At the LDA level, SnInMg2Sr (#107) shows a formation energy of -0.45 eV/atom.
According to r2SCAN, Sc4IrAu (P4/mmm) (remark: doubtful) has a formation energy of -0.64 eV/atom.
At the HSE06 level, BiTaK2O6 (#225) (remark: doubtful: it includes the strain energy of another functional's geometry) shows a formation energy of -1.91 eV/atom.
According to MS2, HgGa2Se2 (R-3m) (remark: doubtful: it includes the strain energy of another functional's geometry) has a formation energy of -0.39 eV/atom.
At the LAK level, Ag2Pt3 (#164) (remark: doubtful: it includes the strain energy of another functional's geometry) shows a formation energy of -0.01 eV/atom.
According to vdW-DF-cx, IrRbS2 (#166) has a formation energy of -0.88 eV/atom.
According to PBEsol, ordered ZrVAl0.75Ga0.25 (#38) has a formation energy of -0.26 eV/atom.
At the PET-OMat-S (machine-learned potential) level, V3ZrP2 (#107) shows a formation energy of -0.88 eV/atom.
According to PBEsol, B7AlN4P4 (#156) has a formation energy of -0.46 eV/atom.
At the LDA level, CaBeSe2 (Cm) (remark: doubtful: it includes the strain energy of another functional's geometry) shows a formation energy of -1.23 eV/atom.
At the PBEsol level, Mg2La2CuAgP4 (Cm) shows a formation energy of -0.92 eV/atom.
At the MS-B86bl level, ZnPtSr2 (#123) shows a formation energy of -0.34 eV/atom.
At the r2SCAN level, In4MgCaO8 (#6) shows a formation energy of -2.04 eV/atom.
At the LDA level, ordered MgSn0.5Ge0.5Se3 (#146) (remark: doubtful: it includes the strain energy of another functional's geometry) shows a formation energy of -0.58 eV/atom.
At the optB88-vdW level, Zn3Pd2Sc3Si (#189) shows a formation energy of -0.68 eV/atom.
At the vdW-DF2 level, Al4YSr (#216) shows a formation energy of -0.39 eV/atom.
At the PET-MAD-S 1.6 (machine-learned potential) level, Zn2Zr3Sc2 (#160) shows a formation energy of -0.18 eV/atom.
At the r2SCAN level, ordered BaAl1.5Ga0.5Se4 (#6) shows a formation energy of -1.47 eV/atom.
According to MACE-MPA-0+D3(BJ) (machine-learned potential), MgOCl (#12) has a formation energy of -1.95 eV/atom.
At the PET-OMat-S+D3(BJ) (machine-learned potential) level, SrCa2Bi2 (P-3m1) shows a formation energy of -0.86 eV/atom.
According to SevenNet-l3i5 (machine-learned potential), MoVNb2C4 (#160) has a formation energy of -0.35 eV/atom.
At the SCAN level, PdRh2MgB (#123) shows a formation energy of -0.47 eV/atom.
According to HSE06, InSbO2 (#194) has a formation energy of -1.14 eV/atom.
According to PET-OMat-S (machine-learned potential), AlZnAsTe (#160) has a formation energy of -0.43 eV/atom.
At the vdW-DF-cx level, TaNS (R-3m) (remark: doubtful: it includes the strain energy of another functional's geometry) shows a formation energy of -1.45 eV/atom.
At the RPA@r2SCAN level, AlCaNO (#26) shows a formation energy of -2.21 eV/atom.
At the GAM level, TaCuAl (Imma) shows a formation energy of -0.26 eV/atom.
At the r2SCAN level, Sn2GeSi (Fmm2) shows a formation energy of 0.21 eV/atom.
At the BLYP level, MnSr2O2F2 (#139) (remark: not the ground state; doubtful: it includes the strain energy of another functional's geometry) shows a formation energy of -3.00 eV/atom.
At the PBEsol level, Ni4VNb3 (#107) shows a formation energy of -0.14 eV/atom.
At the LDA level, GaPdCaSr (#38) shows a formation energy of -0.61 eV/atom.
According to BLYP, Zr6N2O (P-31m) (remark: doubtful: it includes the strain energy of another functional's geometry) has a formation energy of -1.46 eV/atom.